{"compound": "β-Si₃N₄(0001) covered with NH₂ (6.0 nm⁻²) and NH (6.0 nm⁻²)", "system": "band of the skeletal bend at C bonded to three C and Hf (mixed with the skeletal bend at CH bonded to two C and Hf; the higher in wavenumber of 2 such; 3 modes per cell) at the reacting site after the step N-H* + Hf(MeCp)2Me(OMe) → N-Hf(MeCp)2(OMe)* + CH4, A_cell = 1.5 nm²", "method": "r²SCAN+rVV10", "remark": "such values missed their lab check in r2SCAN+rVV10; the product may have lower forms", "intensity-weighted average harmonic wavenumber [cm^-1]": 637, "harmonic frequency with H replaced by D [cm^-1]": 567}
{"compound": "a regular Si-O bond near the interface of SiO2 on GaN(1-100)", "system": "1.3 Å into the amorphous SiO2 from interface 1, total charge 0, reaction: among the atoms of Si-O + a free H atom, a step that forms O-H", "method": "r²SCAN+rVV10", "remark": "one path at one site in one model; a more direct path may be much lower; not checked against measurements", "forward energy barrier [eV]": 0.91}
{"compound": "tetragonal P4mm PbTiO₃(001) ferroelectric capacitor with Fe(001) electrodes under short-circuit boundary conditions", "system": "thickness 17 cation planes, PbO on both faces, bcc Fe strained to fit the film, abrupt monodomain, plane 1 at the interface the polarization points away from", "method": "r²SCAN+rVV10", "remark": "not checked against measurements", "average atoms-in-molecules (AIM) charge per cation in cation layer 13 [e]": 1.43, "average atoms-in-molecules (AIM) charge per cation in cation layer 14 [e]": 2.29, "average atoms-in-molecules (AIM) charge per cation in cation layer 15 [e]": 1.42, "average atoms-in-molecules (AIM) charge per cation in cation layer 16 [e]": 2.28, "average atoms-in-molecules (AIM) charge per cation in cation layer 17 [e]": 0.82}
{"compound": "TiSi₂", "space_group": "Cmcm", "system": "V_Si–C complex, C in V_Si at the lowest-energy Si site, CN = 2 Si + 2 Ti, vacancy formation cost included, relative to diamond C and elemental Si", "method": "RPBE on rescaled r²SCAN geometries", "remark": "not checked against measurements", "solution energy E_sol excluding zero-point energy [eV]": 1.98}
{"compound": "monoclinic Ga₂O₃", "system": "K on the Ga site (KGa), charge +2, spin 2, on the Ga site with 4 O at a mean 1.84 Å, about C1 symmetry, nucleus: Ga with 6 O at 1.87 to 2.10 Å, 5.03 Å from the atom with the most spin", "method": "HSE06", "remark": "a lower, rearranged state exists; the ground state is unsure; the isotropic part lacks core polarization", "⁶⁹Ga principal hyperfine coupling constant (smallest in magnitude) [MHz]": -23.5, "⁶⁹Ga principal hyperfine coupling constant (second largest in magnitude) [MHz]": -24.0, "gallium-69 hyperfine parameter along the principal axis of strongest coupling [MHz]": -25.2}
{"compound": "amorphous Ta₂O₅ surface carrying 4.7 × 10¹⁴ OH/cm²", "system": "band of the Ta-O stretch of OH bonded to Ta (the lower in wavenumber of 2 such; one mode per cell), A_cell = 1.3 nm²", "method": "rev-vdW-DF2", "remark": "not checked against measurements; one small patch, and a learned potential made the glass; less sure, as it couples to atoms that were held", "surface-normal component of the infrared intensity per cell [km/mol]": 24}
{"compound": "amorphous HfO₂ bearing F, in a rearranged configuration", "system": "recoil ejection of F from the surface, PKA: outermost F with 1 F–Hf bond to the surface, E_PKA = 7.929 eV, direction: outward normal, cell: 1.19 nm², temperature: 0 K, one trajectory", "method": "r²SCAN molecular dynamics", "remark": "the fragment may still share charge with the slab where its flight was stopped; a learned potential made the glass", "upward displacement of the F atom at 6.23 fs [Å]": 0.54, "upward displacement of the F atom at 13.47 fs [Å]": 1.07, "upward displacement of the F atom at 20.51 fs [Å]": 1.51, "upward displacement of the F atom at 30.24 fs [Å]": 2.04, "upward displacement of the F atom at 41.34 fs [Å]": 2.58, "upward displacement of the F atom at 51.42 fs [Å]": 3.03}
{"compound": "gaseous WF5(NiPr2)", "system": "name: (diisopropylamido)pentafluorotungsten", "method": "binary-encounter-Bethe (BEB) theory on G0W0 levels//ωB97X-D3(BJ)", "remark": "not checked against measurements", "electron-impact ionisation rate coefficient for Maxwellian electrons at kT = 2 eV [m³/s]": 2.4e-16, "electron-impact ionisation rate coefficient for Maxwellian electrons at kT = 3 eV [m³/s]": 2.7e-15, "electron-impact ionisation rate coefficient for Maxwellian electrons at kT = 5 eV [m³/s]": 2.4e-14, "electron-impact ionisation rate coefficient for Maxwellian electrons at kT = 10 eV [m³/s]": 1.5e-13}
{"compound": "gas-phase reaction [InMe2Cl]2 → 2 InMe2Cl", "method": "a collision-limit estimate on ωB97M-V//PBE0-D3(BJ)", "remark": "not checked against measurements", "upper-limit estimate of log10(k_∞ / s⁻¹) at T = 200 °C": 3.9, "upper-limit estimate of log10(k_∞ / s⁻¹) at T = 300 °C": 6.5, "upper-limit estimate of log10(k_∞ / s⁻¹) at T = 400 °C": 8.3}
{"compound": "BeSe", "space_group": "F4̄3m", "system": "under uniaxial tension along [100], all other stress components relaxed", "method": "RPBE", "remark": "not checked against measurements; in r2SCAN an instability sets in before the peak", "engineering strain at the peak of the tensile stress–strain curve [%]": 50}
{"compound": "a-InGaZnO₄ (cooling rate 270 K/ps)", "system": "Zn atom (with a share of the trapped electrons; neighbours O at 1.90, 1.96 and 2.00 Å; nearest metal Ga at 2.53 Å; 1.83 Å from the defect) at an O vacancy with one H 2.1 Å away (charge -1; as H on metal; the missing O was bonded to 1 Ga and 3 Zn; the metals nearest to the vacant site are Ga at 1.7 Å, Zn at 1.8 Å, Zn at 2.0 Å, Zn at 2.6 Å and Zn at 2.7 Å)", "method": "r²SCAN", "remark": "a learned potential made the glass; it may ionize in a larger cell; metals trap two of the electrons, and in HSE06 such forms are almost never as stable as charge +1; includes a lasting rearrangement of the glass", "Δn_s in the atomic sphere relative to the same atom without the defect": 0.07}
{"compound": "pristine MgO(100)", "system": "ordered monolayer of the carboxylic acid C9H18O2 (R-COOH → RCOO* + H*, R = octyl, H* on a surface anion), 4.55 molecules/nm², 2 per cell", "method": "r²SCAN+rVV10 on rev-vdW-DF2 geometries", "remark": "not checked against measurements", "average reaction energy per adsorbate (uncoated surface and gas as reference, negative = favourable) [eV]": -2.25}